{"formula": "monoclinic InNb2O6", "sg": "C2/m", "xc": "r2SCAN", "mass per unit volume [g/cc]": 5.41, "decomposition energy ΔEd (compound minus competing phases) [meV per atom]": 109, "E_coh [eV per atom]": 6.10, "N(EF) [per eV per atom]": 0.35}
{"formula": "cubic PdAg7", "sg": "Fm-3m", "xc": "r2SCAN+rVV10", "mass per unit volume [g/cc]": 10.78, "decomposition energy ΔEd (compound minus competing phases) [meV per atom]": -1, "E_coh [eV per atom]": 3.37, "N(EF) [per eV per atom]": 0.21}
{"formula": "hexagonal Sc3Mg2Pd3", "sg": "P63/mcm", "xc": "r2SCAN", "mass per unit volume [g/cc]": 5.57, "decomposition energy ΔEd (compound minus competing phases) [meV per atom]": -1, "E_coh [eV per atom]": 4.17, "N(EF) [per eV per atom]": 0.84}
{"formula": "tetragonal ZnInAlTe4", "sg": "I-4", "xc": "r2SCAN", "mass per unit volume [g/cc]": 5.18, "decomposition energy ΔEd (compound minus competing phases) [meV per atom]": -1, "E_coh [eV per atom]": 2.91}